1. YZr5N6 (C2/m): SG4 electronic DOS in a window of about ±0.4 eV centered on the Fermi energy 0.308 states/eV per atom
2. tetragonal Sr2Pd3CuZn4 (P-4m2): BEEF-vdW electronic DOS in a window of about ±0.4 eV centered on the Fermi energy 0.381 states/eV per atom
3. trigonal Ba3Au2Zn2P4 (P-3m1), Cu_Zn, substituted fraction x = 1/8: DFT (PBEsol) electronic DOS in a window of about ±0.4 eV centered on the Fermi energy 0.134 states/eV per atom
4. trigonal Ba3Fe2InO9 (P-3m1): AM05 electronic DOS in a window of about ±0.4 eV centered on the Fermi energy 0.207 states/eV per atom, spin polarization ratio near the Fermi energy 13.89 %, maximum spin magnetic moment on a single atom 2.627 μB